Calculated properties

formula; symmetry; system; functional; remark; transverse orbital magnetoresistance Δρ/ρ (averaged over three axes, with field times mean free path at 100 T nm) [%]; transverse orbital magnetoresistance Δρ/ρ (averaged over three axes, with field times mean free path at 1000 T nm) [%]; longitudinal orbital magnetoresistance Δρ/ρ (averaged over three axes, with field times mean free path at 100 T nm) [%]; longitudinal orbital magnetoresistance Δρ/ρ (averaged over three axes, with field times mean free path at 1000 T nm) [%]
9R elemental lithium; -; crystal structure from r2SCAN; PBEsol + Boltzmann transport with a constant mean free path; not checked against measurements; 0.92; 14; 0.059; 1.3
YAuIn; P6̄2m; crystal structure from r2SCAN; HSE06 + Boltzmann transport with a constant mean free path; not checked against measurements; 1.2; 34; 0.59; 12
ZrNiSb; Pnma; r2SCAN structure, axes b < a < c; HSE06 + Boltzmann transport with a constant mean free path; not checked against measurements; 1.4; 42; 0.85; 25
LaCoGe3; I4mm; r2SCAN structure; PBEsol + Boltzmann transport with a constant mean free path; not checked against measurements; 1.1; 34; 0.45; 12
LaBi; Fm-3m; r2SCAN structure; r2SCAN+SOC + Boltzmann transport with a constant mean free path; "not checked against measurements; without dispersion, so weakly bound layers or chains may lie too far apart"; 2.3; 110; 0.086; 1.5
dhcp lanthanum metal; -; crystal structure from r2SCAN; r2SCAN + Boltzmann transport with a constant mean free path; "not checked against measurements; the structure isn't fully relaxed; the lattice has imaginary phonons at 295 K in one or more functionals"; 4.2; 65; 2.3; 32
Hf2GaSb3; P-4m2; r2SCAN structure; r2SCAN+SOC + Boltzmann transport with a constant mean free path; not checked against measurements; 1.1; 47; 0.35; 12
Zr₃O; R32; crystal structure from r2SCAN; r2SCAN+SOC + Boltzmann transport with a constant mean free path; not checked against measurements; 4.3; 97; 1.9; 28
Al₆Re; Cmcm; r2SCAN-optimized geometry with lattice parameters b < a < c; r2SCAN + Boltzmann transport with a constant mean free path; not checked against measurements; 1.2; 28; 0.53; 14
TiNiSi-type LaPtSn; Pnma; r2SCAN structure, axes b < a < c; LAK + Boltzmann transport with a constant mean free path; not checked against measurements; 2.5; 50; 1.2; 22
WP2; Cmc21; r2SCAN structure, axes a < c < b; r2SCAN+SOC + Boltzmann transport with a constant mean free path; not checked against measurements; 0.56; 29; 0.091; 5.0
Zr₂CuSi₄; Cmcm; r2SCAN cell and atomic positions, with b > a > c; PBEsol + Boltzmann transport with a constant mean free path; not checked against measurements; 3.3; 86; 1.3; 19
Mg4Rh7P6; Im-3m; r2SCAN structure; LAK + Boltzmann transport with a constant mean free path; not checked against measurements; 0.82; 20; 0.40; 9.2